{"compound": "Pb7S2Se5", "space_group": "C2/m, no. 12", "system": "neutral selenium vacancy (VSe) (site 1 of 3), 42-atom cell, from the pure elements", "method": "HSE", "remark": "doubtful: it includes the strain energy of another functional's geometry", "energy of formation [eV]": 2.42}
{"compound": "BaAg6In6", "space_group": "C2/m, no. 12", "system": "neutral antisite barium on the indium sublattice (BaIn) (site 3 of 3), 26-atom cell, from the pure elements", "method": "r²SCAN+SOC", "remark": "doubtful: it includes the strain energy of another functional's geometry", "energy of formation [eV]": 0.88}